Simulation summary

compound & method & remark & thermochemical threshold E$_{th}$(0 K) [eV] \\
\hline
the gas-phase dissociative electron attachment e⁻ + CuCp(N2) → Cu(N2) + Cp⁻ & PBE0-D3(BJ)//ωB97X-D3(BJ) & not checked against measurements; a ligand is only loosely held, with no true bond & 1.57 \\